DFT results

r2SCAN+rVV10 predicts that the reaction Si-CH3 + HBr → Si-Br + CH4 of one molecule with one Si-CH3 bond in hydrogenated amorphous SiC with 42 atomic percent hydrogen (simulated as Si40C44H60) (at one 1.89 Å bond picked as typical, with the attacked Si bonded to 3 C and 1 Si, and the leaving C to 3 H and 1 Si at angles of 107°, 107° and 119° to the bond) (remark: not checked against measurements; the glass is a bond-switching model) has an insertion energy of the intact molecule from the gas phase to a site beside the bond in the empty glass of -0.56 eV.
PBE0-D3(BJ) on r2SCAN+rVV10 geometries gives the reaction B-O + HBr → B-Br + H-O of one molecule with one B-O bond in amorphous Si28B6P4O75 (BPSG, 3 B : 2 P : 14 Si) (at one 1.37 Å bond of the attacked BO3 unit, selected for low transition-state energy, the leaving O bridging 1 B and 1 Si at an angle of 118°) (remark: not checked against measurements; the glass is a bond-switching model) an insertion energy of the intact molecule from the gas phase to a site beside the bond in the empty glass of -0.42 eV.